First-principles data

Crystal; Space group; Theory; Magnetic moment [μ_B/atom]
Ca2CdSb2; Cmc21; r²SCAN+rVV10; 0.0
Rb2TeI2Cl4; I4/m; r²SCAN+rVV10; 0.0
antifluorite Cu2S; -; r²SCAN; 0.0
CsC2O2; C2/m; r²SCAN+rVV10; 0.0